DFT results

Mo3PtB4 in #47 / OFR2 / volume: 10.3 Å³ per atom
ordered ZnS0.2Se0.6Te0.2 in #160 / DFT (r2SCAN) / formation energy: -0.48 eV per atom
BaRhBiO6 in #162 / AM05 / density of states within about 0.4 eV of the Fermi level: 0.336 states/eV per atom
Cd3Be5S4Se4 in #156, under an applied pressure of 12 GPa / MACE-MPA-0 (machine-learned potential) / volume: 17.3 Å³ per atom
ordered Sc0.6Al0.2Ga0.2N in #44 / hybrid DFT (HSE06) / calculated smallest direct gap: 2.266 eV
Mg2Pt5P2 in #123 / DFT (PBEsol) / calculated band gap: 0.00 eV
RbAgHgS2 in I-4m2 / PET-OMAD-S (machine-learned potential) / elastic constant C44: 7.50 GPa / Poisson's ratio (Hill average): 0.327 / longitudinal speed of sound in a polycrystal: 2.660 km/s / transverse speed of sound in a polycrystal: 1.349 km/s / elastic Debye temperature: 155.7 K
ordered Sr0.25Ca1.75Ni in #1, +3% equibiaxial strain in (100) / r2SCAN+rVV10 / calculated band gap: 0.00 eV
ZrFe2Ge in #225 / SevenNet-0 (machine-learned potential) / longitudinal speed of sound in a polycrystal: 5.080 km/s / transverse speed of sound in a polycrystal: 1.827 km/s / elastic Debye temperature: 257.2 K
ordered HgSn0.5Ge0.5Sb1.5P0.5 in #1 / DFT (PBEsol) / density of states within about 0.2 eV of the Fermi level: 0.059 states/eV per atom
As2O2Se in #139 / MACE-MPA-0 (machine-learned potential) / elastic constant C11: 148.5 GPa / elastic constant C12: 127.0 GPa / elastic constant C13: 39.93 GPa / elastic constant C33: 116.4 GPa / elastic constant C44: -2.49 GPa
rock-salt cadmium telluride, -1.5% equibiaxial strain in (111) / DFT (r2SCAN) / lattice constant a: 6.057 Å / density: 7.180 g/cm³ / mean distance to the nearest neighbour: 3.028 Å / shortest distance from Cd to its first shell of neighbours: 3.028 Å / longest distance from Cd to its first shell of neighbours: 3.028 Å / strain normal to the (111) plane: 1.592 % [experimental value: unstrained CdTe (F-43m): density = 5.86 g/cm³ (300 K)]